- heavily Ga-doped 4H-SiC (P6_3mc) with 2.78% substitution on the C sublattice (1.3×10²¹ cm⁻³), neutral dopant in a periodic supercell, hexagonal site with 4 Si neighbors, undoped r2SCAN lattice parameters, 3m site symmetry, without SOC: HSE06 on r2SCAN geometries (remark: not checked against measurements) computed band gap of the undoped host 3.137 eV
- Sb-doped Ge (Fd-3m, 3.12 at.% substitutional Sb, 1.4×10²¹ cm⁻³), neutral dopants arranged periodically, fixed undoped r2SCAN cell, without spin-orbit interaction, E_c evaluated at L: HSE06 on r2SCAN geometries (remark: not checked against measurements; the band edge that is followed isn't the host's outermost in this method) computed band gap of the undoped host 0.733 eV
- Cl-doped 2H-WS2 (P63/mmc, 6.25% of S sites substituted, 2.3×10²¹ cm⁻³), bulk layered compound, periodic impurities in the neutral charge state, lattice vectors from r2SCAN+rVV10 before doping, SOC off: HSE06 on r2SCAN+rVV10 geometries (remark: not checked against measurements) computed band gap of the undoped host 1.576 eV
- Bi-doped SiGe (F-43m, 3.7×10²⁰ cm⁻³, 1.56% of Ge sites substituted), ordered alloy, periodically repeated neutral dopants, lattice constants fixed at the undoped r2SCAN values, no SOC: LAK on r2SCAN geometries (remark: not checked against measurements) computed band gap of the undoped host 1.111 eV